First-principles data

## tialite (aluminum titanate)
DFT-HSE06 results
Young's modulus E from the HSE06 hybrid functional: 269 GPa
elastic shear modulus μ at the HSE06 level: 105 GPa
HSE06 bulk modulus: 204 GPa
highest single-crystal Young's modulus over all directions (Y_max): 347 GPa
experiment: Young's modulus = 13 GPa

## monoclinic Al7In5O18 in Cm
DFT-HSE06 results
Young's modulus E from the HSE06 hybrid functional: 202 GPa
elastic shear modulus μ at the HSE06 level: 78 GPa
B_0: 167 GPa

## monoclinic GeWO4 in C2/m
DFT-HSE06 results
Young's modulus E from the HSE06 hybrid functional: 378 GPa
elastic shear modulus μ at the HSE06 level: 148 GPa
B_0: 286 GPa

## rhombohedral Cr6Ni6BaGeO18 in R-3
DFT-HSE06 results
Young's modulus E from the HSE06 hybrid functional: 254 GPa
elastic shear modulus μ at the HSE06 level: 102 GPa
B_0: 169 GPa

## Al3P3N8 in P4332
DFT-HSE06 results
Young's modulus E from the HSE06 hybrid functional: 621 GPa
shear modulus G: 265.8 GPa
B_0: 312 GPa

## trigonal Cr7Lu2N9 in P-3m1
DFT-HSE06 results
Young's modulus E from the HSE06 hybrid functional: 455 GPa
shear modulus G: 190.6 GPa
HSE06 bulk modulus: 249 GPa

## orthorhombic Be3MgO4 in Pca21
DFT-HSE06 results
Young's modulus E from the HSE06 hybrid functional: 305 GPa
elastic shear modulus μ at the HSE06 level: 123 GPa
HSE06 bulk modulus: 194 GPa
specific modulus of elasticity: 98.3 GPa cm³/g

## rhombohedral Mn3Mg2O8 in R-3m
DFT-HSE06 results
Young's modulus E from the HSE06 hybrid functional: 186 GPa
elastic shear modulus μ at the HSE06 level: 76 GPa
HSE06 bulk modulus: 111 GPa
specific modulus of elasticity: 46.1 GPa cm³/g